Calculated properties

## ilmenite-type ZnTiO3 [R-3]
HSE06 hybrid DFT results
computed E<sub>gap</sub>: 4.77 eV
measured: band gap 3.1 eV